Compound	Symmetry	Theory	Plasma frequency [eV]	RMS Fermi velocity [×10⁵ m/s]	Product of electrical resistivity ρ and carrier mean free path λ [×10⁻¹⁶ Ω m²]	Smallest principal plasma frequency [eV]	ħω_p (max) [eV]	ρλ product along the best axis [×10⁻¹⁶ Ω m²]
RhPd₁₂Ag₃	P4/mmm, tetragonal	r2SCAN meta-GGA	4.86	3.74	10.2	4.50	5.04	9.55
PrPd₂Si	Pnma, orthorhombic	r2SCAN meta-GGA	2.35	3.12	29.7	1.70	2.62	23.9
Sc₆FeCo₅	Immm, orthorhombic	r2SCAN meta-GGA	3.10	4.32	23.3	3.02	3.22	22.6
YAgO	Cmce, orthorhombic	r2SCAN meta-GGA	4.28	6.16	18.9	1.82	5.11	14.1